DFT results

Within PBEsol, NpPt2Ge2 [I4/mmm] (remark: not the ground state; without LO-TO splitting) is found to have a highest zone-center phonon of 278 cm-1.
Na2AlH5 [P4/mmm] was studied in r2SCAN+SOC, where its formation energy equals -0.21 eV/atom.